Calculated properties

Formula & Symmetry & Case & Theory & Remark & Result \\
\hline
K₂CaBr₄ & C2/m, #12 & - & hybrid DFT (HSE06) & - & formation energy -2.07 eV/atom \\
B2 LaAg & - & Pd_Ag, 1 out of 16 & hybrid DFT (HSE06) & - & density of states within about 0.4 eV of the Fermi level 0.769 states/eV per atom \\
Sr₈RhAu₂ & C2/m, #12 & - & DFT-PBEsol & - & density of states within about 0.4 eV of the Fermi level 0.698 states/eV per atom; shear modulus (Hill average) 6.68 GPa; Young's modulus (Hill average) 18.28 GPa; Poisson's ratio (Hill average) 0.368; longitudinal speed of sound in a polycrystal 2.640 km/s; transverse speed of sound in a polycrystal 1.205 km/s \\
Mg₄RhGa & I4/mcm, #140 & neutral V_Rh, 24 atoms/cell & r²SCAN+rVV10 & - & density of states within about 0.4 eV of the Fermi level 0.366 states/eV per atom \\
La2Cu2O5 & Pbam & (100) surface, 10.8 Å film & vdW-DF3-opt1 & - & work function 3.69 eV \\
ordered PtS₀.₇₅Se₁.₂₅ & Cm, #8 & freestanding sheet, thickness of 2 layers & optB88-vdW & doubtful & ionization potential 5.03 eV \\
Pt & - & (111) film, about 9 Å thick, with Pd for the outermost Pt & PBEsol+DMFT & - & largest lasting moment of a d shell in the paramagnet 0.095 μB; largest instantaneous moment of a d shell 0.700 μB; mass enhancement of the quasiparticles 1.084 \\
Li2SnF6 & P321 & - & DFT (r2SCAN) & - & volume 11.3 Å³/atom \\
AuSnSb & P2₁3, #198 & - & DFT-PBEsol & without LO-TO splitting & highest zone-center phonon 163 cm-1 \\
Rb₂KOCl & Cmcm, #63 & (110) facet, thickness t = 15.8 Å & hybrid DFT (HSE06) & - & mean distance to the nearest neighbour 2.756 Å; distance between the film's outermost nuclei 14.39 Å; shortest distance between two atoms 2.527 Å \\
Nb₂CrMn & P4/mmm, #123 & neutral V_Nb, 32 atoms/cell & DFT-PBEsol & - & density of states within about 0.4 eV of the Fermi level 1.012 states/eV per atom \\
Pb₃Sn₃S₂Se₄ & P3̄m1, #164 & (101̄0) facet, thickness t = 3.6 Å & hybrid DFT (HSE06) & doubtful: it includes the strain energy of another functional's geometry & surface energy 0.37 J/m2 \\
Co₂NiPt₂ & Amm2, #38 & - & EAM (force field) & - & bulk modulus 209 GPa \\
Ti₂Cr₂C₃ & C2/m, #12 & (001) facet, thickness t = 9.6 Å & DFT (r2SCAN) & - & magnetic moment 0.37 μB/atom \\
Cu₂NiZnTe₄ & I4̄2m, #121 & Ag_Cu, 1 out of 8 & DFT (LDA) & doubtful: it includes the strain energy of another functional's geometry & substitution energy 0.22 eV \\
Ta₈Sn & I4/mmm, #139 & - & DFT-PBEsol & - & density of states within about 0.2 eV of the Fermi level 1.029 states/eV per atom; elastic constant C11 201.2 GPa; elastic constant C12 210.2 GPa; elastic constant C13 165.1 GPa; elastic constant C33 261.3 GPa; elastic constant C44 88.39 GPa \\
KAlSiO₄ & I4̄, #82 & - & DFT (r2SCAN) & - & calculated widest gap near the Fermi level 5.341 eV; calculated gap between filled and empty levels 5.341 eV \\
Ruddlesden-Popper Sr₂TiO₄ & - & (100) facet, thickness t = 7.7 Å & hybrid DFT (HSE06) & - & mean distance to the nearest neighbour 2.067 Å; distance between the film's outermost nuclei 6.152 Å; shortest distance between two atoms 1.834 Å \\
Li₂HfCl₆ & R3̄, #148 & freestanding sheet, thickness of 3 layers & DFT (LDA) & - & electron affinity 4.55 eV \\
Ti₄Si₂CN & P3̄m1, #164 & neutral N_C, 32 atoms/cell & MVS & - & density of states within about 0.4 eV of the Fermi level 0.395 states/eV per atom \\
wurtzite MgS & P63mc & - & TASK & - & calculated smallest direct gap 5.985 eV \\
Pt9CuZn2 & P4/mmm & Mg substituting for Zn, 1 in 8 & DFT (r2SCAN) & - & substitution energy -1.06 eV \\
TlF & - & (010)-oriented film, thickness ≈ 9 Å, In substituted for the outermost Tl & DFT (LDA) & - & calculated smallest direct gap 2.333 eV \\
SrRuAgP & P4/nmm & neutral Sr vacancy, 32-atom cell, from the pure elements & DFT (r2SCAN) & - & formation energy 2.45 eV \\